Computed values

HSE06 hybrid DFT run on cubic Ag2O in Pn-3m, (111) surface, 10.9 Å film finished: calculated smallest direct gap = 1.451 eV [measured: bulk Ag2O (Pn-3m): band gap = 1.2 eV]
SevenNet-l3i5 (machine-learned potential) run on Sr2ScVO6 in I4/m finished: lowest optical phonon at the zone centre (negative if imaginary) = -35.27 cm⁻¹
r2SCAN+D3(BJ) run on WMoS2Te2 in Cm finished: mean electron mass = 0.54 electron masses
PBEsol+D3(BJ) run on zinc-blende GaP, (110) face, 5.8 Å film finished: calculated smallest direct gap = 0.808 eV [measured: bulk GaP (F-43m): smallest direct gap = 2.76 eV (E0 transition)]
PET-OMat-S (machine-learned potential) run on Hf2CN in P4/mmm finished: volume = 12.1 Å³ per atom
r2SCAN meta-GGA run on B3N2P in P3m1, neutral V_B (next to 4 N), 24-atom cell (remark: doubtful) finished: density of states within about 0.4 eV of the Fermi level = 0.107 states/eV per atom
rev-vdW-DF2 run on GeBiSbTe4 in R3m finished: volume = 31.8 Å³ per atom
GGA-PBE run on ordered Zr0.25Ti0.75O2 in Cmmm, (010) face, 10.0 Å film finished: calculated band gap = 1.55 eV
GGA-PBEsol run on LiLaSb2 in P4/nmm, Ba_La, 1 in 8 finished: lattice constant a = 4.363 Å, lattice constant c = 10.93 Å, mean distance from the doped site to its 12 nearest neighbours = 3.481 Å, change in volume per atom = 1.388 %
revPBE run on NiSiAs in F-43m finished: density of states within about 0.2 eV of the Fermi level = 0.521 states/eV per atom, mean Fermi velocity = 6.288 10⁵ m/s
PBE+D3(BJ) run on Sb3GaSe4Te2 in Cm, two-dimensional crystal, 1 layer (remark: doubtful) finished: ionization potential = 4.55 eV
GGA-PBE run on In2GaAlO6 in P-6m2, neutral V_O (next to 1 Al), 30-atom cell, from the pure elements (remark: doubtful: it includes the strain energy of another functional's geometry) finished: defect formation energy = 4.33 eV